{"formula": "In3P2As", "sg": "P63mc", "xc": "TM", "electron effective mass m* [mₑ]": 0.04}
{"formula": "RhAgKRbH6", "sg": "P3m1", "xc": "DFT (r2SCAN)", "electron effective mass m* [mₑ]": 0.70}
{"formula": "ordered Ta0.5Nb0.5VO5", "sg": "Amm2", "xc": "LDA+U", "electron effective mass m* [mₑ]": 1.07}
{"formula": "SnHfGe2O8", "sg": "Imm2", "xc": "DFT (r2SCAN)", "electron effective mass m* [mₑ]": 0.29}
{"formula": "ordered Ge0.2Si0.8C", "sg": "I-4", "xc": "DFT (PBEsol)", "remark": "doubtful", "electron effective mass m* [mₑ]": 0.29}
{"formula": "Mg3PbTeSSe2", "sg": "Cm", "xc": "DFT (PBEsol)", "electron effective mass m* [mₑ]": 0.38}
{"formula": "RbMg4SbBi2", "sg": "P4/mmm", "xc": "HLE17", "electron effective mass m* [mₑ]": 0.30}
{"formula": "Na2H2SSe", "sg": "Pm", "xc": "rSCAN", "electron effective mass m* [mₑ]": 0.33}
{"formula": "Cd2HgZnSe4", "sg": "P3m1", "xc": "r²SCAN+D3(BJ)", "electron effective mass m* [mₑ]": 0.06}
{"formula": "PbCa2Te3", "sg": "P-3m1", "xc": "DFT-LDA", "electron effective mass m* [mₑ]": 0.43}
{"formula": "PdSrCl6", "sg": "R-3", "xc": "N12", "electron effective mass m* [mₑ]": 2.49}
{"formula": "ordered Mg0.75Zn0.25Se0.5Te0.5", "sg": "Amm2", "xc": "MN15-L", "electron effective mass m* [mₑ]": 0.22}
{"formula": "CaSbAsO6", "sg": "P312", "xc": "DFT (PBEsol)", "electron effective mass m* [mₑ]": 0.41}
{"formula": "ordered YOI0.5Br0.5", "sg": "C2/m", "xc": "r²SCAN+rVV10", "electron effective mass m* [mₑ]": 1.08}
{"formula": "BeCsBr3", "sg": "Cmc21", "xc": "DFT (r2SCAN)", "electron effective mass m* [mₑ]": 0.36}
{"formula": "Sc2S2Se", "sg": "R-3m", "xc": "r²SCAN+rVV10+SOC", "electron effective mass m* [mₑ]": 0.83}
{"formula": "FrGaS2", "sg": "C2/c", "xc": "DFT (r2SCAN)", "electron effective mass m* [mₑ]": 0.29}
{"formula": "Rb2CaCl2I2", "sg": "I4/mmm", "xc": "DFT (PBEsol)", "electron effective mass m* [mₑ]": 0.33}
{"formula": "ZnSb2Se", "sg": "R3m", "xc": "HSE06+D3(BJ)", "electron effective mass m* [mₑ]": 0.21}
{"formula": "CsMgAgS2", "sg": "Cmme", "xc": "HISS+SOC", "electron effective mass m* [mₑ]": 0.46}
{"formula": "Cs2NaAsBrCl5", "sg": "I4mm", "xc": "DFT (PBEsol)", "electron effective mass m* [mₑ]": 0.50}
{"formula": "ordered Cd0.625Hg0.375S", "sg": "P3m1", "xc": "DFT (r2SCAN)", "electron effective mass m* [mₑ]": 0.09}
{"formula": "ordered Rb0.5Na0.5BeP", "sg": "P4mm", "xc": "MS1", "electron effective mass m* [mₑ]": 0.32}
{"formula": "SnBa2F8", "sg": "C2/m", "xc": "r²SCAN+D3(BJ)-ATM", "electron effective mass m* [mₑ]": 0.75}